Computed values

According to HSE06 on r2SCAN geometries, an In atom (bonded to 4 O; 2.99 Å from the defect) at interstitial H (charge -1; as H on metal; nearest metals Ga at 1.6 Å, Ga at 2.0 Å, Ga at 2.9 Å, In at 3.0 Å and Zn at 3.3 Å) in amorphous InGaZnO_x (In/Ga/Zn molar ratio 1/3/6) (remark: such values missed their lab check, which had only other elements; a learned potential made the glass; usually not the lowest form at this charge) has a quadrupole coupling constant C_Q of ¹¹⁵In of -177 MHz. At the LAK on r2SCAN geometries level, an In atom (bonded to 6 O at 2.11 to 2.30 Å) in amorphous InGaZnO_x (In/Ga/Zn molar ratio 5/1/6) (pristine, quenched model 6) (remark: such values missed their lab check, which had only other elements; a learned potential made the glass) shows a quadrupole coupling constant C_Q of ¹¹⁵In of -197 MHz. At the LAK on r2SCAN geometries level, an In atom (with a share of the trapped electrons; neighbours O at 2.12, 2.16, 2.19, 2.34 and 2.38 Å; nearest metal In at 2.77 Å; 2.69 Å from the defect) at interstitial H (charge -1; as a hydroxyl; nearest metals Ga at 2.5 Å, In at 2.5 Å, In at 2.7 Å, In at 2.7 Å and In at 2.8 Å) in a-InGaO (In:Ga = 1:1) (remark: such values missed their lab check, which had only other elements; a learned potential made the glass; it may ionize in a larger cell; metals trap two of the electrons, and in HSE06 such forms are almost never as stable as charge +1; includes a lasting rearrangement of the glass) shows a quadrupole coupling constant C_Q of ¹¹⁵In of -267 MHz and a η (EFG) of 0.43. At the r2SCAN with semicore states level, an In atom (bonded to 5 O at 2.08 to 2.21 Å) in amorphous InGaZnO_x (In/Ga/Zn molar ratio 10/1/1) (pristine, quenched model 7) (remark: such values missed their lab check, which had only other elements; a learned potential made the glass) shows a quadrupole coupling constant C_Q of ¹¹⁵In of -202 MHz. According to r2SCAN with semicore states, an In atom (bonded to 6 O at 2.09 to 2.40 Å) in amorphous In-Ga-Zn oxide (In:Ga:Zn = 3:2:1) (defect-free, quenched sample 5) (remark: such values missed their lab check, which had only other elements; a learned potential made the glass) has a quadrupole coupling constant C_Q of ¹¹⁵In of -182 MHz. At the r2SCAN with semicore states level, an In atom (bonded to 4 O at 2.04 to 2.09 Å) in amorphous In-Zn oxide (In:Zn = 2:1) (defect-free, quenched sample 7) (remark: such values missed their lab check, which had only other elements; a learned potential made the glass) shows a quadrupole coupling constant C_Q of ¹¹⁵In of 133 MHz. At the LAK on r2SCAN geometries level, an In atom (bonded to 5 O and 1 H; to 6 O without the defect; 2.18 Å from the defect) at an O vacancy holding one H (charge +1; as H on metal; the missing O was bonded to 2 In and 2 Zn; nearest metals Zn at 1.8 Å, In at 2.2 Å, In at 2.2 Å, Zn at 2.9 Å and Zn at 3.5 Å) in amorphous InGaZnO_x (In/Ga/Zn molar ratio 5/1/3) (remark: such values missed their lab check, which had only other elements; a learned potential made the glass; the sign means little, as η is near 1) shows a quadrupole coupling constant C_Q of ¹¹⁵In of -197 MHz. According to r2SCAN meta-GGA, an In atom (bonded to 6 O; 3.44 Å from the defect) at interstitial H (charge +1; as a hydroxyl; nearest metals In at 2.5 Å, In at 2.6 Å, Ga at 2.6 Å, In at 3.0 Å and In at 3.3 Å) in a-InGaO (In:Ga = 2:1) (remark: such values missed their lab check, which had only other elements; a learned potential made the glass) has a quadrupole coupling constant C_Q of ¹¹⁵In of -387 MHz and a η (EFG) of 0.42. According to HSE06 on r2SCAN geometries, an In atom (bonded to 6 O; 3.98 Å from the defect) at interstitial H (charge -1; as H on metal; nearest metals Ga at 1.6 Å, Zn at 1.8 Å, In at 2.5 Å, Zn at 2.7 Å and Ga at 3.1 Å) in amorphous InGaZnO_x (In/Ga/Zn molar ratio 4/1/1) (remark: such values missed their lab check, which had only other elements; a learned potential made the glass; usually not the lowest form at this charge; includes a lasting rearrangement of the glass) has a quadrupole coupling constant C_Q of ¹¹⁵In of 174 MHz. At the LAK on r2SCAN geometries level, an In atom (bonded to 5 O at 2.02 to 2.20 Å) in amorphous InGaZnO4 (cooled at 3 K/ps) (defect-free, quenched sample 6) (remark: such values missed their lab check, which had only other elements; a learned potential made the glass; the sign means little, as η is near 1) shows a quadrupole coupling constant C_Q of ¹¹⁵In of 84 MHz. At the LAK on r2SCAN geometries level, an In atom (neighbours O at 2.04, 2.12, 2.12, 2.19 and 2.19 Å; nearest metal Ga at 3.17 Å; 1.83 Å from the defect) at an O vacancy (charge +2; the missing O was bonded to 2 In and 2 Zn; nearest metals In at 1.8 Å, Zn at 2.0 Å, Zn at 2.3 Å, In at 3.0 Å and Ga at 3.3 Å) in amorphous InGaZnO_x (In/Ga/Zn molar ratio 2/3/1) (remark: such values missed their lab check, which had only other elements; a learned potential made the glass) shows a quadrupole coupling constant C_Q of ¹¹⁵In of 266 MHz and a η (EFG) of 0.69. According to r2SCAN meta-GGA, an In atom (neighbours O at 2.06, 2.10, 2.14, 2.24 and 2.27 Å; nearest metal Zn at 3.22 Å; 2.65 Å from the defect) at interstitial H (charge +1; as a hydroxyl; nearest metals In at 2.5 Å, Ga at 2.6 Å, In at 2.7 Å, In at 2.7 Å and In at 2.7 Å) in amorphous In-Ga-Zn oxide (In:Ga:Zn = 3:1:1) (remark: such values missed their lab check, which had only other elements; a learned potential made the glass) has a quadrupole coupling constant C_Q of ¹¹⁵In of -196 MHz and a η (EFG) of 0.21. According to LAK on r2SCAN geometries, an In atom (bonded to 6 O; to 5 O without the defect; 2.94 Å from the defect) at interstitial H (charge -1; as a hydroxyl; nearest metals Zn at 2.5 Å, Ga at 2.7 Å, Zn at 2.7 Å, In at 2.9 Å and In at 2.9 Å) in amorphous InGaZnO_x (In/Ga/Zn molar ratio 2/1/3) (remark: such values missed their lab check, which had only other elements; a learned potential made the glass; it may ionize in a larger cell; metals trap two of the electrons, and in HSE06 such forms are almost never as stable as charge +1; includes a lasting rearrangement of the glass; the sign means little, as η is near 1) has a quadrupole coupling constant C_Q of ¹¹⁵In of -93 MHz. At the LAK on r2SCAN geometries level, an In atom (bonded to 5 O; 2.94 Å from the defect) at interstitial H (charge -1; as a hydroxyl; nearest metals In at 2.4 Å, In at 2.5 Å, In at 2.7 Å, In at 2.9 Å and In at 2.9 Å) in a-In2O3 (remark: such values missed their lab check, which had only other elements; a learned potential made the glass; it may ionize in a larger cell; metals trap two of the electrons, and in HSE06 such forms are almost never as stable as charge +1; includes a lasting rearrangement of the glass) shows a quadrupole coupling constant C_Q of ¹¹⁵In of 261 MHz. At the LAK on r2SCAN geometries level, an In atom (bonded to 6 O at 2.07 to 2.38 Å) in amorphous InGaZnO_x (In/Ga/Zn molar ratio 1/2/1) (pristine, quenched model 5) (remark: such values missed their lab check, which had only other elements; a learned potential made the glass) shows a quadrupole coupling constant C_Q of ¹¹⁵In of 254 MHz. At the r2SCAN meta-GGA level, an In atom (bonded to 5 O and 1 H; to 5 O without the defect; 1.93 Å from the defect) at an O vacancy holding two H (charge 0; as two H on metals; the missing O was bonded to 3 In; nearest metals In at 1.9 Å, In at 2.3 Å, In at 2.4 Å, Zn at 3.2 Å and Zn at 3.3 Å) in a-InZnO (In:Zn = 1:1) (remark: such values missed their lab check, which had only other elements; a learned potential made the glass; includes a lasting rearrangement of the glass) shows a quadrupole coupling constant C_Q of ¹¹⁵In of 218 MHz and a η (EFG) of 0.74.